Calculated properties

According to vdW-DF2, Ba2C in #129 has an atomic volume of 49.9 A^3/atom.

According to evGW@r²SCAN, GeH3Cl in #36 (pressure: 4.5 GPa) has a calculated band gap of 7.94 eV.

According to r2SCAN, FeAl2Si in P63/mmc has a min. optical phonon freq. at Γ (imag. as negative) of 155.4 1/cm.

According to HSE06+D3(BJ), Na2ThBr6 in #162 has an elastic constant C13 of 7.32 GPa, an elastic constant C33 of 22.68 GPa, an elastic constant C44 of 5.73 GPa and a VRH Poisson's ratio of 0.280.

According to r²SCAN+rVV10, PdSiS3 in #12 has an atomic volume of 20.7 A^3/atom.

At the MACE-MPA-0 (machine-learned potential) level, Cd2Mn3SSe4 in #160 (fixed Cd2Zn3SSe4 cell) (remark: without LO-TO splitting) shows a maximum zone-center phonon frequency (no LO-TO splitting) of 293 1/cm.

At the r2SCAN level, In2Al2PSb3 in Pmm2 (remark: doubtful) shows a mh* (harmonic average over directions) of 0.157 m0.

At the HSE06 level, Na2Li2Ca4SbAsP2 in #6 shows an ω_max(Γ) of the simulation cell of 329.8 1/cm and a ΔH_mix relative to NaLiCa2AsP (Pm) and NaLiCa2SbP (Pm) of 1.729 meV per atom.